compound; symmetry; theory; result
lead monoxide (PbO); Pnma; r2SCAN+rVV10; "mean Bader charge (Pb) 1.23 e; mean Bader charge (O) -1.23 e"
KNaHfCl6; P-31c; r2SCAN+rVV10; "mean Bader charge (K) 0.88 e; mean Bader charge (Na) 0.88 e; mean Bader charge (Hf) 2.52 e; mean Bader charge (Cl) -0.71 e"
ScCuAuAl; F-43m; r2SCAN; "mean Bader charge (Sc) 1.58 e; mean Bader charge (Cu) -0.70 e; mean Bader charge (Au) -2.10 e; mean Bader charge (Al) 1.21 e"
C10H8Cu2N8; P21/c; r2SCAN+rVV10; "mean Bader charge (Cu) 0.80 e; mean Bader charge (C) 0.20 e; mean Bader charge (N) -0.54 e; mean Bader charge (H) 0.08 e"
CaLaN; P3m1; r2SCAN+rVV10; "mean Bader charge (Ca) 1.24 e; mean Bader charge (La) 0.69 e; mean Bader charge (N) -1.92 e"
FeNi12In3; P4/mmm; r2SCAN; "mean Bader charge (Fe) 0.52 e; mean Bader charge (Ni) -0.18 e; mean Bader charge (In) 0.54 e"
C2H4N3O4PZn; Pca21; r2SCAN+rVV10; "mean Bader charge (Zn) 1.38 e; mean Bader charge (C) 1.11 e; mean Bader charge (P) 3.88 e; mean Bader charge (O) -1.51 e; mean Bader charge (N) -1.01 e; mean Bader charge (H) 0.39 e"
Sr3Fe2PtO9; P-3m1; r2SCAN+U; "mean Bader charge (Sr) 1.64 e; mean Bader charge (Fe) 1.96 e; mean Bader charge (Pt) 1.80 e; mean Bader charge (O) -1.18 e"
AgCdVO4; Pnma; r2SCAN; "mean Bader charge (Ag) 0.70 e; mean Bader charge (Cd) 1.41 e; mean Bader charge (V) 2.24 e; mean Bader charge (O) -1.09 e"
CuMgScSe3; P21/m; r2SCAN; "mean Bader charge (Cu) 0.24 e; mean Bader charge (Mg) 1.70 e; mean Bader charge (Sc) 1.78 e; mean Bader charge (Se) -1.24 e"
MgInCr4Se8; F-43m; r2SCAN; "mean Bader charge (Mg) 1.64 e; mean Bader charge (In) 1.08 e; mean Bader charge (Cr) 1.26 e; mean Bader charge (Se) -0.97 e"
C6H4F2; P21/c; r2SCAN+rVV10; "mean Bader charge (C) 0.16 e; mean Bader charge (H) 0.10 e; mean Bader charge (F) -0.69 e"